When Ama2 Sr2GeSe4(100) on R-3m Sb2Te3(0001) is calculated with r2SCAN+rVV10 with HSE06 band edges, the band offset VBM(film) − VBM(substrate) is -0.685 eV and the band offset CBM(film) − CBM(substrate) is 1.74 eV.
We ran r2SCAN+rVV10 with HSE06 band edges on Pnma MoO3(100) on R-3m KPrS2(10-14) (remark: 4f levels left out) and found that its band offset VBM(film) − VBM(substrate) is -2.57 eV and its band offset CBM(film) − CBM(substrate) is -2.45 eV.
When the Sr<sub>2</sub>TiO<sub>4</sub>(001)/Ge(100) interface is calculated with r2SCAN+rVV10 with HSE06 band edges, the band offset VBM(film) − VBM(substrate) is -3.64 eV and the band offset CBM(film) − CBM(substrate) is -0.778 eV.
When F-43m CdTe(100) on R-3m CuAlO2(11-20), fit 2 is calculated with r2SCAN+rVV10 with HSE06 band edges, the band offset VBM(film) − VBM(substrate) is 0.342 eV and the band offset CBM(film) − CBM(substrate) is -1.86 eV.